First-principles data

IrNb₄ (#87)
functional: hybrid DFT (HSE06)
bulk modulus B: 224 GPa

As₂CdRb₂Sr (#115)
functional: DFT (PBEsol)
remark: doubtful
ε_∞ (isotropic average): 8.681
Tr(κ_L)/3 at 300 K: 0.762 W/(m K)
phonon thermal conductivity κ_ph in the plane normal to c at 300 K: 0.838 W/(m K)
c-axis phonon thermal conductivity κ_ph at T = 300 K: 0.610 W/(m K)
Tr(κ_L)/3 at 300 K with zero isotopic mass variance: 0.763 W/(m K)
mean long-wavelength refractive index: 2.946